First-principles data

We ran LAK on r2SCAN geometries on an O atom (bonded to 2 In, 1 Ga and 1 Zn at 1.84 to 2.36 Å) in amorphous In-Ga-Zn oxide (In:Ga:Zn = 2:1:3) (defect-free, quenched sample 5) (remark: such values missed their lab check; a learned potential made the glass) and found that its ¹⁷O C_Q is 2.29 MHz.
When an O atom (bonded to 2 Ga; 2.84 Å from the defect) at an O vacancy holding two H (charge 0; as two H on metals; the missing O was bonded to 1 In and 2 Ga; nearest metals Ga at 1.6 Å, Ga at 2.1 Å, In at 2.4 Å, Ga at 3.2 Å and Ga at 3.6 Å) in In-Ga-O in the amorphous phase (In:Ga at. ratio 1:5) is calculated with HSE06 on r2SCAN geometries (remark: such values missed their lab check; a learned potential made the glass), the ¹⁷O C_Q is -5.16 MHz.
We ran LAK on r2SCAN geometries on an O atom (bonded to 2 Ga and 1 Zn; 3.14 Å from the defect) at an O vacancy (charge +2; the missing O was bonded to 3 Ga; nearest metals Ga at 1.5 Å, Ga at 2.0 Å, Ga at 2.8 Å, Ga at 3.0 Å and Ga at 3.4 Å) in amorphous Ga-Zn oxide (Ga:Zn = 5:1) (remark: such values missed their lab check; a learned potential made the glass) and found that its ¹⁷O C_Q is 3.94 MHz.
When an O atom (bonded to 2 In and 1 Ga at 1.80 to 2.31 Å) in In-Ga-O in the amorphous phase (In:Ga at. ratio 1:2) (defect-free, melt-quenched sample 8) is calculated with LAK on r2SCAN geometries (remark: such values missed their lab check; a learned potential made the glass), the ¹⁷O C_Q is 4.52 MHz.
We ran LAK on r2SCAN geometries on an O atom (bonded to 1 Ga and 2 Zn; 3.52 Å from the defect) at interstitial H (charge +1; as a hydroxyl; nearest metals Ga at 2.4 Å, Zn at 2.7 Å, Ga at 2.8 Å, Zn at 2.8 Å and Ga at 3.4 Å) in Ga-Zn-O in the amorphous phase (Ga:Zn at. ratio 1:1) (remark: such values missed their lab check; a learned potential made the glass; the sign means little, as η is near 1) and found that its ¹⁷O C_Q is 3.56 MHz.
When an O atom (bonded to 2 Ga and 1 Zn; 2.99 Å from the defect) at interstitial H (charge -1; as H on metal; nearest metals Zn at 1.7 Å, Zn at 1.8 Å, Ga at 3.1 Å, Zn at 3.1 Å and Ga at 3.2 Å) in In-Ga-Zn oxide (amorphous, 3:2:1 metal atomic ratio) is calculated with LAK on r2SCAN geometries (remark: such values missed their lab check; a learned potential made the glass; usually not the lowest form at this charge), the ¹⁷O C_Q is 5.72 MHz.
When an O atom (bonded to 2 Ga and 1 Zn; 3.18 Å from the defect) at interstitial H (charge -1; as H on metal; nearest metals Zn at 1.7 Å, Ga at 1.7 Å, Ga at 3.2 Å, Ga at 3.3 Å and Ga at 3.4 Å) in Ga-Zn-O in the amorphous phase (Ga:Zn at. ratio 2:1) is calculated with r²SCAN (remark: such values missed their lab check; a learned potential made the glass; usually not the lowest form at this charge; includes a lasting rearrangement of the glass; the sign means little, as η is near 1), the ¹⁷O C_Q is 5.65 MHz and the EFG asymmetry parameter η is 0.95.
When an O atom (bonded to 2 Ga and 2 Zn; 3.64 Å from the defect) at an O vacancy (charge +2; the missing O was bonded to 1 In and 3 Ga; nearest metals Ga at 2.1 Å, Ga at 2.2 Å, Ga at 2.3 Å, In at 2.5 Å and Ga at 3.1 Å) in In-Ga-Zn oxide (amorphous, 1:4:1 metal atomic ratio) is calculated with r²SCAN (remark: such values missed their lab check; a learned potential made the glass; includes a lasting rearrangement of the glass), the ¹⁷O C_Q is -2.47 MHz and the EFG asymmetry parameter η is 0.58.
We ran r²SCAN on an O atom (bonded to 2 In, 1 Ga and 1 Zn; to 2 In and 1 Ga without the defect; 1.69 Å from the defect) at an O vacancy holding one H (charge -1; as H on metal; the missing O was bonded to 2 In, 1 Ga and 1 Zn; nearest metals In at 2.1 Å, Zn at 2.1 Å, Ga at 2.3 Å, In at 2.9 Å and Ga at 3.4 Å) in In-Ga-Zn oxide (amorphous, 2:3:1 metal atomic ratio) (remark: such values missed their lab check; a learned potential made the glass; it may ionize in a larger cell; metals trap two of the electrons, and in HSE06 such forms are almost never as stable as charge +1) and found that its ¹⁷O C_Q is 3.51 MHz and its EFG asymmetry parameter η is 0.43.
When an O atom (bonded to 3 In and 1 Zn; 3.33 Å from the defect) at interstitial H (charge -1; as H on metal; nearest metals Zn at 1.6 Å, In at 1.9 Å, In at 3.0 Å, In at 3.4 Å and In at 3.5 Å) in amorphous In-Ga-Zn oxide (In:Ga:Zn = 3:1:1) is calculated with HSE06 on r2SCAN geometries (remark: such values missed their lab check; a learned potential made the glass; usually not the lowest form at this charge), the ¹⁷O C_Q is 2.60 MHz.
We ran LAK on r2SCAN geometries on an O atom (bonded to 1 In, 1 Ga and 1 Zn; 3.03 Å from the defect) at an O vacancy (charge +2; the missing O was bonded to 1 In and 2 Ga; nearest metals In at 2.4 Å, Ga at 2.4 Å, Zn at 2.7 Å, Zn at 2.8 Å and Zn at 3.0 Å) in In-Ga-Zn oxide (amorphous, 1:2:1 metal atomic ratio) (remark: such values missed their lab check; a learned potential made the glass) and found that its ¹⁷O C_Q is 5.10 MHz.
When an O atom (bonded to 1 In and 2 Ga; 3.50 Å from the defect) at an O vacancy holding one H (charge -1; as H on metal; the missing O was bonded to 1 In, 1 Ga and 1 Zn; nearest metals Ga at 1.6 Å, In at 1.9 Å, Zn at 1.9 Å, Ga at 3.2 Å and In at 3.5 Å) in non-crystalline InGaZnO4 formed by cooling at 3 kelvin per picosecond is calculated with HSE06 on r2SCAN geometries (remark: such values missed their lab check; a learned potential made the glass; metals trap two of the electrons, and in HSE06 such forms are almost never as stable as charge +1; includes a lasting rearrangement of the glass), the ¹⁷O C_Q is 4.33 MHz.